First-principles data

| formula | symmetry | case | expt. | method | result |
|---|---|---|---|---|---|
| NaMnVO4 | Pnma | - | - | r2SCAN+rVV10 | crystallographic density Dx 3.80 g/cm³; E_compound − E_competing phases -13 meV atom⁻¹; atomisation energy per atom 5.40 eV per atom |
| γ-In2Se3 | - | - | In2Se3 (hexagonal): density 5.8 g/cm³ (298 K); In2Se3 (phase not stated): cohesive energy 3.05 eV per atom (heats of formation) | r2SCAN+rVV10 | crystallographic density Dx 5.36 g/cm³; E_compound − E_competing phases -20 meV atom⁻¹; atomisation energy per atom 3.35 eV per atom |
| TaNiP | Pnma | - | - | r2SCAN | crystallographic density Dx 11.77 g/cm³; E_compound − E_competing phases 1 meV atom⁻¹; atomisation energy per atom 6.11 eV per atom; DOS at the Fermi level 0.13 per eV per atom |
| Li2Ba3In5 | P4/mbm | - | - | r2SCAN | crystallographic density Dx 5.28 g/cm³; E_compound − E_competing phases 42 meV atom⁻¹; atomisation energy per atom 2.62 eV per atom; DOS at the Fermi level 0.49 per eV per atom |
| MnPd8Te2 | C2/m | - | - | r2SCAN | crystallographic density Dx 10.43 g/cm³; E_compound − E_competing phases 21 meV atom⁻¹; atomisation energy per atom 4.01 eV per atom; DOS at the Fermi level 0.39 per eV per atom |
| Sr3Mg16 | P63/mmc | - | - | r2SCAN | crystallographic density Dx 2.12 g/cm³; E_compound − E_competing phases 4 meV atom⁻¹; atomisation energy per atom 1.79 eV per atom; DOS at the Fermi level 0.39 per eV per atom |
| Ni2GaO2(BO3) | Pbam | - | - | r2SCAN+U | crystallographic density Dx 5.53 g/cm³; E_compound − E_competing phases -22 meV atom⁻¹ |
| ZrNi2Si3 | I4/mmm | - | - | r2SCAN | crystallographic density Dx 5.81 g/cm³; E_compound − E_competing phases -11 meV atom⁻¹; atomisation energy per atom 5.55 eV per atom; DOS at the Fermi level 0.33 per eV per atom |
| Lu2In | P63/mmc | - | - | r2SCAN | crystallographic density Dx 9.91 g/cm³; E_compound − E_competing phases -10 meV atom⁻¹; atomisation energy per atom 4.10 eV per atom; DOS at the Fermi level 0.93 per eV per atom |
| GdMg2Ir | Cmcm | - | - | r2SCAN+rVV10 | crystallographic density Dx 7.72 g/cm³; E_compound − E_competing phases 27 meV atom⁻¹; atomisation energy per atom 4.33 eV per atom; DOS at the Fermi level 0.54 per eV per atom |
| FeB2 | Pnma | - | - | PBEsol | crystallographic density Dx 6.10 g/cm³; E_compound − E_competing phases -69 meV atom⁻¹ |
| AgTa2Te4 | Pm | - | - | r2SCAN | crystallographic density Dx 8.85 g/cm³; E_compound − E_competing phases 21 meV atom⁻¹; atomisation energy per atom 4.32 eV per atom; DOS at the Fermi level 0.40 per eV per atom |
| TaNbS4 | Pm | - | - | r2SCAN+D4 | crystallographic density Dx 5.58 g/cm³; E_compound − E_competing phases -5 meV atom⁻¹ |
| La2Al2Sn | P4/mbm | - | - | r2SCAN | crystallographic density Dx 5.50 g/cm³; E_compound − E_competing phases 129 meV atom⁻¹; atomisation energy per atom 4.23 eV per atom; DOS at the Fermi level 0.45 per eV per atom |
| Pb3Bi2Te6 | R-3m | - | - | r2SCAN+rVV10 | crystallographic density Dx 7.86 g/cm³; E_compound − E_competing phases 3 meV atom⁻¹; atomisation energy per atom 3.04 eV per atom |
| Gd2Co7 | R-3m | - | - | r2SCAN | crystallographic density Dx 9.23 g/cm³; E_compound − E_competing phases 2 meV atom⁻¹; atomisation energy per atom 4.65 eV per atom; DOS at the Fermi level 0.98 per eV per atom |
| ZnPbSb2 | I-42d | - | - | r2SCAN+rVV10 | crystallographic density Dx 6.61 g/cm³; E_compound − E_competing phases 68 meV atom⁻¹; atomisation energy per atom 2.58 eV per atom; DOS at the Fermi level 0.07 per eV per atom |
| ZrTa | Fd-3m | spin polarization neglected | - | r2SCAN | crystallographic density Dx 10.72 g/cm³; atomisation energy per atom 6.78 eV per atom; DOS at the Fermi level 1.075 per eV per atom |
| La8V7SbO32 | P1 | spin polarization neglected | - | HSE06 | crystallographic density Dx 5.17 g/cm³ |
| CsCl2F | P4/mmm | - | - | r2SCAN+rVV10 | crystallographic density Dx 3.14 g/cm³; E_compound − E_competing phases 10 meV atom⁻¹; atomisation energy per atom 2.67 eV per atom |
| Ca2BiCrO6 | Cmc21 | - | - | r2SCAN | crystallographic density Dx 5.00 g/cm³; E_compound − E_competing phases -21 meV atom⁻¹; atomisation energy per atom 5.13 eV per atom |
| Zn3In2F8 | R-3m | - | - | r2SCAN | crystallographic density Dx 4.15 g/cm³; E_compound − E_competing phases 47 meV atom⁻¹; atomisation energy per atom 3.57 eV per atom |
| Ag2CdSnTe4 | I-4 | - | - | r2SCAN+rVV10 | crystallographic density Dx 5.96 g/cm³; E_compound − E_competing phases 21 meV atom⁻¹; atomisation energy per atom 2.87 eV per atom |
| Pb4ZnTiNb2O12 | Pm | - | - | r2SCAN | crystallographic density Dx 8.09 g/cm³; E_compound − E_competing phases 32 meV atom⁻¹; atomisation energy per atom 5.41 eV per atom |